Calculated properties

polar orthorhombic (Pca21) ZrO2 with Lu on 6.25% of the cation sites and compensating vacancies on 1.56% of the O sites, (111) film at +2% biaxial strain, one quasi-random Zr30Lu2O63 cell by r²SCAN+rVV10 -> mean Born effective charge of Lu 3.87 e, mean Born effective charge of Zr 5.34 e, mean Born effective charge of O -2.67 e
gaseous AlMe2(OEt), name: ethoxodimethylaluminium by binary-encounter-Bethe (BEB) theory on Hartree-Fock orbitals with an ωB97M-V threshold (remark: not checked against measurements) -> total electron-impact ionization cross section at 70 eV 15.5 Å², total electron-impact ionization cross section at 100 eV 15.2 Å², total electron-impact ionization cross section at 200 eV 12.0 Å², total electron-impact ionization cross section at 500 eV 7.04 Å², total electron-impact ionization cross section at 1000 eV 4.26 Å²
amorphous In-Zn oxide (In:Zn = 2:1), In atom (bonded to 6 O at 2.14 to 2.47 Å), defect-free, quenched sample 2 by HSE06 on r²SCAN geometries (remark: such values missed their lab check, which had only other elements; a learned potential made the glass) -> quadrupole coupling C_Q of ¹¹⁵In 195 MHz
wurtzite aluminum nitride, Li incorporated on the Al sublattice (Li_{Al}) by DD-RSH-CAM -> transition level above valence band (+4/0) 0.80 eV, transition level below conduction band (+4/0) 5.60 eV, transition level above valence band (0/-1) 1.78 eV, transition level below conduction band (0/-1) 4.62 eV, transition level above valence band (-1/-2) 2.51 eV, transition level below conduction band (-1/-2) 3.88 eV
3-hexyne adsorbed on α-cristobalite SiO2(101) with 4.9 single silanols per nm², coverage 0.61 per nm², intact by r²SCAN+rVV10 (remark: this method missed its lab check) -> adsorption energy (negative if bound) -0.72 eV
reaction TaO(OH)3(g) → Ta(OH)3(g) + O(g) by B2GP-PLYP-D3(BJ)//ωB97X-D3(BJ) (remark: not checked against measurements) -> bond dissociation energy at 0 K 8.16 eV
gaseous TaH5, name: tantalum pentahydride by ωB97M-V without VV10//ωB97X-D3(BJ) -> dipole moment 1.78 D
amorphous InGaZnO4 (cooled at 3 K/ps), O atom (bonded to 3 In and 1 Ga; 3.01 Å from the defect) at an O vacancy (charge +2; the missing O was bonded to 1 Ga and 2 Zn; nearest metals Ga at 2.0 Å, Zn at 2.1 Å, Zn at 2.7 Å, Ga at 3.1 Å and Ga at 3.1 Å) by HSE06 on r²SCAN geometries (remark: such values missed their lab check; a learned potential made the glass; the structure isn't a minimum in HSE06; includes a lasting rearrangement of the glass) -> quadrupole coupling C_Q of ¹⁷O -2.28 MHz
erbium-doped TiO2 anatase (2 Er in place of titanium and 1 vacant oxygen site in 8 formula units), lowest arrangement found, stress-free, space group P1, the ideal anatase cell's axes a ≤ b by LDA (remark: not checked against measurements; the anatase cell is probably only metastable; the anatase cell is partly reconstructed; an anion lies between two sites, so this means little; includes local shifts around the defects) -> mean polar displacement of Ti along a 0.050 Å, mean polar displacement of Ti along b 0.007 Å, mean polar displacement of Ti along c 0.058 Å, ionic polarization from formal charges 13.7 μC/cm²
a-InZnO (In:Zn = 1:1), O atom (bonded to 2 In and 2 Zn; 2.94 Å from the defect) at an O vacancy holding one H (charge +1; as H on metal; the missing O was bonded to 3 In and 1 Zn; nearest metals Zn at 1.9 Å, In at 2.2 Å, In at 2.6 Å, In at 2.7 Å and Zn at 2.7 Å) by HSE06 on r²SCAN geometries (remark: such values missed their lab check; a learned potential made the glass; the sign means little, as η is near 1) -> quadrupole coupling C_Q of ¹⁷O -1.69 MHz
a-In–Ga–Zn–O with cation ratio In:Ga:Zn = 4:2:3, O atom (bonded to 2 In and 2 Zn; 2.62 Å from the defect) at an O vacancy holding two H (charge 0; as two H on metals; the missing O was bonded to 3 In and 1 Zn; nearest metals Zn at 2.1 Å, In at 2.2 Å, In at 2.3 Å, In at 2.5 Å and Zn at 3.1 Å) by r²SCAN (remark: such values missed their lab check; a learned potential made the glass) -> quadrupole coupling C_Q of ¹⁷O 2.93 MHz, field-gradient asymmetry η 0.13
gaseous GeH2(PMe3), name: dihydrido(trimethylphosphine)germanium by PBE0-D3(BJ)//ωB97X-D3(BJ) (remark: not checked against measurements; the ion is at best metastable) -> anion vertical detachment energy (the anion is in loosely held pieces) 1.37 eV